Q: What does harmonic transition-state theory on optB88-vdW//rev-vdW-DF2 give for the reaction Mo(N(CH3)2)4* → Mo(CH3NCH2)(N(CH3)2)3* + H* on Mo(110) precovered with 4.6 H per nm² (A = 1.75 nm²) (remark: the same calculation in rev-vdW-DF2 missed its lab check on clean surfaces' barriers; may be too fast, as any rise to the separated fragments isn't counted)?
A: The decadic logarithm of the forward rate coefficient in s⁻¹ at 200 °C is 9.5, the decadic logarithm of the forward rate coefficient in s⁻¹ at 300 °C is 10.1, the decadic logarithm of the forward rate coefficient in s⁻¹ at 400 °C is 10.5 and the log10 of the reactive sticking probability at 300 °C, assuming no blocking by the layer is 0.0.